Computed values

Calculations on the aqueous cleavage of the Ge-O bond of Ge(OGeH3)2(OH)-OGeH3 (a cluster model of GeO2) by acid hydrolysis with H3O⁺ (3 further explicit waters, etchant at 1 mol/L, an alternative to the lowest path found, associative path) with r2SCAN-D4/SMD//B3LYP-D4 (remark: this method missed its lab check; probably too high, as the hydronium must stay beside the bond) yield a ΔG‡ at 25 °C (maximum rise in G from the reactants or any prior minimum) of 47.0 kJ mol⁻¹.

With ωB97M-V/C-PCM//B3LYP-D4, we obtain for Y–O bond cleavage in the yttrium silicate cluster model Y(OH)₂(H₂O)–OSi(OH)₃ by HF with H₃O⁺ in aqueous solution (1 M preassembled etchant plus 3 more explicit water molecules, initial binding of the incoming ligand at the metal, not the lowest channel identified) (remark: this method missed its lab check; the metal has fewer neighbors than in many solids, so may react far more easily than its film; the metal may hold too few waters; ωB97M-V's barriers on metals are below measured ones; forms with a further bridge, which can be much lower, were left out) a ΔG‡ at 25 °C (maximum rise in G from the reactants or any prior minimum) of 50.9 kJ mol⁻¹.

With LC-ωPBE-D3(BJ)/SMD//B3LYP-D4, we obtain for the attack of aqueous F⁻, accompanied by NH₄⁺, on SiGe (modeled by the GeH₂(OH)-SiH₃ cluster) with rupture of the Ge–Si bond (3 additional explicit water molecules, 1 M preassociated etchant, direct pathway without an adduct, not the lowest pathway found) (remark: this method missed its lab check; rough, as a constrained structure stands in for a saddle; ωB97M-V's barriers for Ge and SiGe are far above those from measured etch rates) a ΔG‡ at 25 °C (maximum rise in G from the reactants or any prior minimum) of 154.9 kJ mol⁻¹.

Calculations on the NH₃-assisted Ge-Si hydrolysis step in aqueous etching of SiGe (modeled by the GeH(SiH₃)₂-SiH₃ cluster) (with 3 extra explicit water molecules and 1 M etchant, via a direct route with no adduct, other than the lowest route identified) with PBE0-D3(BJ)/SMD//B3LYP-D4 (remark: this method missed its lab check; ωB97M-V's barriers for Ge and SiGe are far above those from measured etch rates) yield a ΔG‡ at 25 °C (maximum rise in G from the reactants or any prior minimum) of 174.0 kJ mol⁻¹.

With ωB97M-V/C-PCM//B3LYP-D4, we obtain for hydrolysis of the Ge–O bond in the SiGe cluster model GeH(SiH₃)₂-OH by H2O in aqueous solution (associative route in pure H₂O, 3 explicit waters in addition to the reactants) (remark: this method missed its lab check) a ΔG‡ at 25 °C (maximum rise in G from the reactants or any prior minimum) of 107.5 kJ mol⁻¹ and a log10 of the pseudo-first-order Eyring rate constant per bond in s⁻¹ at 25 °C in pure water of -6.0.

Calculations on the silicon nitride wet-etch step in which water, aided by NH₃, cleaves the Si-N bond of the model cluster Si(NHSiH₃)(NH₂)₂-NHSiH₃ in aqueous solution (explicit solvation by 3 further H2O, 1 mol dm⁻³ etchant, by an associative mechanism) with PBE0-D3(BJ)/SMD//B3LYP-D4 (remark: this method missed its lab check; ωB97M-V's Si-N barriers are far below those from measured etch rates) yield a ΔG‡ at 25 °C (maximum rise in G from the reactants or any prior minimum) of 59.6 kJ mol⁻¹ and a log10 of the Eyring rate constant per bond (s⁻¹) at 25 °C and 1 M etchant of 2.4.

With r2SCAN-D4/SMD//B3LYP-D4, we obtain for the aqueous cleavage of the Si-H bond of Si(CH3)3-H (a cluster model of hydrogen-rich SiC or SiCO) by F⁻ (explicit solvation by 3 further H2O, 1 mol dm⁻³ etchant, by an associative mechanism) (remark: this method missed its lab check) a ΔG‡ at 25 °C (maximum rise in G from the reactants or any prior minimum) of 101.8 kJ mol⁻¹ and a log10 of the Eyring rate constant per bond (s⁻¹) at 25 °C and 1 M etchant of -5.0.

Calculations on Ta-N scission by HF₂⁻ at an oxidized Ta nitride surface (aqueous, cluster model TaO(OH)₂-NHTaO(OH)₂) (3 extra explicit H2O, [etchant] = 1 M, incoming ligand coordinates to the metal first) with ωB97M-V/C-PCM//B3LYP-D4 (remark: this method missed its lab check; the metal has fewer neighbors than in many solids, so may react far more easily than its film; the metal may hold too few waters; ωB97M-V's barriers on metals are below measured ones; forms with a further bridge, which can be much lower, were left out) yield a ΔG‡ at 25 °C (maximum rise in G from the reactants or any prior minimum) of 50.9 kJ mol⁻¹ and a log10 of the Eyring rate constant per bond (s⁻¹) at 25 °C and 1 M etchant of 3.9.

Calculations on the aqueous reaction of the OH⁻ ion with B(OH)₂-OSi(OH)₃ (a model cluster for borosilicate glass) that breaks the B–O bond (explicit solvation by 2 further H2O, 1 mol dm⁻³ etchant, by an associative mechanism) with DLPNO-CCSD(T)/CBS//B3LYP-D4 plus ωB97M-V/SMD solvation (remark: this method missed its lab check) yield a ΔG‡ at 25 °C (maximum rise in G from the reactants or any prior minimum) of 51.8 kJ mol⁻¹ and a log10 of the Eyring rate constant per bond (s⁻¹) at 25 °C and 1 M etchant of 3.7.

With ωB97M-V/SMD//B3LYP-D4, we obtain for Si-N bond breaking by H₃PO₄(aq) plus H₃O⁺(aq) in SiCN modeled as a Si(CH₃)₃-NHSiH₃ cluster (with 3 extra waters treated explicitly, 1 mol L⁻¹ preassembled etchant, direct pathway involving no adduct) (remark: this method missed its lab check; ωB97M-V's Si-N barriers are far below those from measured etch rates) a ΔG‡ at 25 °C (maximum rise in G from the reactants or any prior minimum) of 26.0 kJ mol⁻¹ and a log10 of the Eyring rate constant per bond (s⁻¹) at 25 °C and 1 M preassociated etchant of 8.2.

With PBE0-D3(BJ)/SMD//B3LYP-D4, we obtain for the aqueous cleavage of the Sn-N bond of SnF3-NHSn(OH)3 (a cluster model of the oxidised surface of a nitride of Sn) by water (3 further explicit waters, in pure water, hydrolysis) (remark: this method missed its lab check; the metal has fewer neighbors than in many solids, so may react far more easily than its film; the metal may hold too few waters; ωB97M-V's barriers on metals are below measured ones; forms with a further bridge, which can be much lower, were left out) a ΔG‡ at 25 °C (maximum rise in G from the reactants or any prior minimum) of 85.6 kJ mol⁻¹ and a log10 of the pseudo-first-order Eyring rate constant per bond in s⁻¹ at 25 °C in pure water of -2.2.

Calculations on the aqueous cleavage of the Si-O bond of Si(OSiH3)F2-OSiH3 (a cluster model of SiO2) by acid hydrolysis with H3O⁺ (1 further explicit water, etchant at 1 mol/L, an alternative to the lowest path found, associative path) with DLPNO-CCSD(T)/CBS//B3LYP-D4 plus ωB97M-V/SMD solvation (remark: this method missed its lab check; with so few waters the barrier may be far off) yield a ΔG‡ at 25 °C (maximum rise in G from the reactants or any prior minimum) of 111.8 kJ mol⁻¹.

Calculations on the aqueous oxidation of the Ge-Sn bond of GeF3-SnH3 (a cluster model of GeSn) by HO2⁻ (3 further explicit waters, etchant at 1 mol/L, a second alternative to the lowest path found, multistep oxidation) with r2SCAN-D4/SMD//B3LYP-D4 (remark: this method missed its lab check; rough, as a constrained structure stands in for a saddle) yield a ΔG‡ at 25 °C (maximum rise in G from the reactants or any prior minimum) of 57.9 kJ mol⁻¹.

With r2SCAN-D4/SMD//B3LYP-D4, we obtain for the aqueous cleavage of the Ge-Si bond of GeH2(OH)-SiH3 (a cluster model of SiGe) by acid hydrolysis with H3O⁺ (3 further explicit waters, etchant at 1 mol/L, direct path with no adduct) (remark: this method missed its lab check; probably too high, as the hydronium must stay beside the bond; ωB97M-V's barriers for Ge and SiGe are far above those from measured etch rates) a ΔG‡ at 25 °C (maximum rise in G from the reactants or any prior minimum) of 181.0 kJ mol⁻¹ and a log10 of the Eyring rate constant per bond (s⁻¹) at 25 °C and 1 M etchant of -18.9.

With LC-ωPBE-D3(BJ)/SMD//B3LYP-D4, we obtain for germanium–fluorine bond cleavage in Ge(OH)₃-F by HF under aqueous conditions (microsolvated by 3 extra waters, 1 mol/L etchant, associative route, not the most favorable path found) (remark: this method missed its lab check) a ΔG‡ at 25 °C (maximum rise in G from the reactants or any prior minimum) of 42.8 kJ mol⁻¹.

Calculations on the aqueous cleavage of the Ge-Si bond of Ge(SiH3)(OH)2-SiH3 (a cluster model of SiGe) by HF (4 further explicit waters, etchant at 1 mol/L, an alternative to the lowest path found, associative path) with ωB97M-V/C-PCM//B3LYP-D4 (remark: this method missed its lab check; ωB97M-V's barriers for Ge and SiGe are far above those from measured etch rates) yield a ΔG‡ at 25 °C (maximum rise in G from the reactants or any prior minimum) of 155.6 kJ mol⁻¹.